Calculated properties

A copper interstitial (Cu_i) in c-Si (charge 0, spin 1/2, about Td symmetry, nucleus: Cu with 10 Si at 2.42 to 2.76 Å, part of the defect and with the most spin) was studied in HSE06 (remark: transition-metal guests' couplings missed their lab check; probably depends on the cell's size), where its smallest-magnitude principal value of the ⁶³Cu hyperfine tensor equals 1445 MHz, its ⁶³Cu hyperfine A-tensor eigenvalue with the second-largest absolute value equals 1445 MHz, its largest-magnitude principal value of the ⁶³Cu hyperfine tensor equals 1445 MHz and its ⁶³Cu Fermi contact term due to core polarisation equals 9.73 MHz.
Within r2SCAN, P-doped β-Ga2O3 (C2/m, 8.33% of Ga sites substituted, 3.2×10²¹ cm⁻³) (ordered neutral dopants, site CN = 4 (O neighbors), undoped-host lattice (r2SCAN), site sym. m, w/o SOC) (remark: not checked against measurements; another form is close in energy, and other methods may prefer it) is found to have a calculated Ē_IB − E_VBM of the lowest in-gap impurity band of 0.06 eV, a calculated E_min(IB) − E_VBM for the lowest in-gap impurity band of -0.01 eV, a calculated upper edge of the lowest in-gap impurity band above the VBM of 0.10 eV, a lowest gap impurity band occupation of 100 %, a localization on P of the lowest impurity band in the gap of 1 % and a localization on the atoms neighbouring P of the lowest in-gap impurity band of 53 %.
Within transition-state theory on HSE06-D3(BJ)//r²SCAN+rVV10, the reaction O-Ti(OiPr)3* + H2O → O-Ti(OH)(OiPr)2* + iPrOH (co-reactant's ligand exchange; following O-H* + Ti(OiPr)4 → O-Ti(OiPr)3* + iPrOH; the grafted Ti is bonded to two O of the surface) on hydroxylated monoclinic-phase HfO2 (-111), OH site density 2.3 per nm² terminal plus 2.3 per nm² bridging (lateral cell area of 1.31 nm²) (remark: r2SCAN+rVV10 missed its lab check on barriers; the barrier may be largely the molecule's release from another site) is found to have a log10 r (r in s⁻¹ per free site), from the gas phase at 1 Torr and 300 °C of -2.0, a log10 r (r in s⁻¹ per free site), from the gas phase at 1 Torr and 400 °C of -1.4, a lg(k/s⁻¹), adsorbed state → TS, at 100 °C of -8.1, a lg(k/s⁻¹), adsorbed state → TS, at 200 °C of -3.7, a lg(k/s⁻¹), adsorbed state → TS, at 300 °C of -0.9 and a lg(k/s⁻¹), adsorbed state → TS, at 400 °C of 1.2.
Within a mean-field microkinetic model on rev-vdW-DF2 (worse than guessing on published processes), thermal ALD of NiSi on Ni/Si-terminated NiSi(010) (axes b < a < c) from Ni(dmap)2, then SiH4 (doses: 10 Pa for 2 s then 100 Pa for 10 s, with 5 s purges, dmap: 1-dimethylamino-2-propoxide) (remark: this model missed its lab check; growth from the precursor alone may be false; the precursor already loosens a ligand as it lands; the model has no sink for the precursor's carbon, so any that stays limits growth; saturation is unsure, as dense layers rebuild the surface; by-products leave only because the model's crowding weakens their binding; unlimited, CVD-like growth from an endless supply of gas, off the film's composition, with solid C favoured; the amount may depend on the film's assumed reach) is found to have a net Ni GPC at 100 °C of 43 atoms/nm², a net Si GPC at 100 °C of 85 atoms/nm², a net Ni GPC at 200 °C of 48 atoms/nm², a net Si GPC at 200 °C of 95 atoms/nm², a net Ni GPC at 300 °C of 66 atoms/nm² and a net Si GPC at 300 °C of 130 atoms/nm².